Calculated properties

InCl3 (C2/m) was studied in r2SCAN and r2SCAN+rVV10, where its highest polar longitudinal optical phonon frequency equals 301 cm-1.
Na2Fe(SO4)2·2H2O (P21/c) was studied in r2SCAN+U and HSE06, where its highest polar longitudinal optical phonon frequency equals 3427 cm-1.
Within r2SCAN, HoAl3(BO3)4 (R32) is found to have a highest polar longitudinal optical phonon frequency of 1468 cm-1.
Within r2SCAN, rhombohedral yttrium magnesium tin oxide (Y2MgSnO6) (R3, No. 146) is found to have a highest polar longitudinal optical phonon frequency of 669 cm-1.
Within r2SCAN, NASICON-type cesium zirconium phosphate is found to have a highest polar longitudinal optical phonon frequency of 1205 cm-1.
hexagonal GaYO3 (P63cm, No. 185) was studied in r2SCAN, where its highest polar longitudinal optical phonon frequency equals 729 cm-1.
monoclinic K2VO6P (P21/c, No. 14) was studied in r2SCAN, where its highest polar longitudinal optical phonon frequency equals 1211 cm-1.
monoclinic cesium plutonyl chloride (Cs2PuO2Cl4) (C2/m, No. 12) was studied in r2SCAN+rVV10 and HSE06, where its highest polar longitudinal optical phonon frequency equals 964 cm-1.
Within r2SCAN and r2SCAN+rVV10, triclinic barium lanthanum gallium selenide (Ba2LaGaSe5) (P-1, No. 2) is found to have a highest polar longitudinal optical phonon frequency of 280 cm-1.
Within r2SCAN and HSE06, rhombohedral magnesium chromium tin selenide (MgCr2SnSe6) (R3, No. 146) is found to have a highest polar longitudinal optical phonon frequency of 286 cm-1.
tetragonal barium strontium iron oxide (Ba2SrFe2O6) (I4/mmm, No. 139) was studied in r2SCAN+U and HSE06, where its highest polar longitudinal optical phonon frequency equals 622 cm-1.
trigonal calcium copper zinc phosphide (Ca3Cu2Zn2P4) (P-3m1, No. 164) was studied in r2SCAN, where its highest polar longitudinal optical phonon frequency equals 333 cm-1.
Within r2SCAN, tetragonal Bi2TbO4Br (P4/mmm, No. 123) is found to have a highest polar longitudinal optical phonon frequency of 534 cm-1.
Within r2SCAN+U and HSE06, orthorhombic manganese iron gallium oxide (MnFeGaO4) (Imma, No. 74) is found to have a highest polar longitudinal optical phonon frequency of 649 cm-1.
BaCuO2 (Cmcm) was studied in PBEsol+U, where its highest polar longitudinal optical phonon frequency equals 608 cm-1.
Within r2SCAN, tetragonal barium diuranate (BaU2O7) (I41/amd, No. 141) is found to have a highest polar longitudinal optical phonon frequency of 812 cm-1.
Within r2SCAN, scheelite-type barium molybdate (I41/a, No. 88) is found to have a highest polar longitudinal optical phonon frequency of 912 cm-1.
Ba3Sr3Sb4As2 (P-62m) was studied in r2SCAN and r2SCAN+rVV10, where its highest polar longitudinal optical phonon frequency equals 162 cm-1.
triclinic BiCoO5As (P-1, No. 2) was studied in r2SCAN+U and HSE06, where its highest polar longitudinal optical phonon frequency equals 879 cm-1.
Within r2SCAN and r2SCAN+rVV10, orthorhombic indium monoselenide (InSe) (Pnnm, No. 58) is found to have a highest polar longitudinal optical phonon frequency of 205 cm-1.
Within r2SCAN and HSE06, La15GdO24 (C2) is found to have a highest polar longitudinal optical phonon frequency of 555 cm-1.
CuMg(SeO4)2 (P21/c) was studied in r2SCAN and HSE06, where its highest polar longitudinal optical phonon frequency equals 983 cm-1.
monoclinic GeSi2Se6 (C2/c, No. 15) was studied in r2SCAN and r2SCAN+rVV10, where its highest polar longitudinal optical phonon frequency equals 474 cm-1.
Within r2SCAN, monoclinic YKSiS4 (P21, No. 4) is found to have a highest polar longitudinal optical phonon frequency of 594 cm-1.